First-principles data

Compound  Symmetry  System  Method  Result
rhombohedral BiHfMg2O6  R3, rhombohedral  +2.4% equibiaxial strain in (0001), other strain components zero  r²SCAN  mean distance to the nearest neighbour 2.092 Å; shortest distance from Bi to its first shell of neighbours 2.238 Å; longest distance from Bi to its first shell of neighbours 2.332 Å
MoIr2  P6/mmm  on the lattice of MoNi2  r²SCAN  mean distance to the nearest neighbour 2.404 Å; mean distance from the Ir site to its 11 nearest neighbours 2.551 Å
ReAu$_{3}$Cu  #15  on the lattice of MnAu3Cu  GGA-PBEsol  mean distance to the nearest neighbour 2.697 Å; mean distance from the Re site to its 12 nearest neighbours 2.777 Å
MnCr$_{2}$Co$_{3}$  #12  on the lattice of MnPt2Co3  r²SCAN  mean distance to the nearest neighbour 2.634 Å; mean distance from the Cr site to its 12 nearest neighbours 2.656 Å
NaBa$_{2}$O$_{6}$At  #225  -3.6% uniaxial strain along [001], other dimensions held  HSE  mean distance to the nearest neighbour 2.172 Å; shortest distance from O to its first shell of neighbours 1.938 Å; longest distance from O to its first shell of neighbours 1.961 Å
L12 Pt$_{3}$Sn  #221  +1.8% shear strain between [110] and [001]  r²SCAN  mean distance to the nearest neighbour 2.828 Å; shortest distance from Pt to its first shell of neighbours 2.828 Å; longest distance from Pt to its first shell of neighbours 2.865 Å
In3PAsSb  Pm  -3.6% uniaxial strain along [100], other dimensions held  r²SCAN  mean distance to the nearest neighbour 2.598 Å; shortest distance from Sb to its first shell of neighbours 2.746 Å; longest distance from Sb to its first shell of neighbours 2.790 Å
HgPbF$_{6}$  #148  on the lattice of HgCrF6  r²SCAN  mean distance to the nearest neighbour 2.084 Å; mean distance from the Pb site to its 6 nearest neighbours 2.060 Å
magnesium antimonate (MgSb$_{2}$O$_{6}$)  #113  on the lattice of MgBi2O6  r²SCAN  mean distance to the nearest neighbour 1.989 Å; mean distance from the Sb site to its 6 nearest neighbours 2.068 Å
NaAuSe  #194  on the lattice of NaAuTe  GGA-PBEsol  mean distance to the nearest neighbour 2.926 Å; mean distance from the Se site to its 3 nearest neighbours 2.685 Å
arsenic trisulfide (As$_{2}$S$_{3}$)  #11  on the lattice of Sb2S3  r2SCAN+D3(BJ)  mean distance to the nearest neighbour 2.332 Å; mean distance from the As site to its 5 nearest neighbours 2.570 Å
GaAl$_{5}$P$_{4}$Sb$_{2}$  #8  on the lattice of GaAl5P4As2  r²SCAN  mean distance to the nearest neighbour 2.352 Å; mean distance from the Sb site to its 4 nearest neighbours 2.535 Å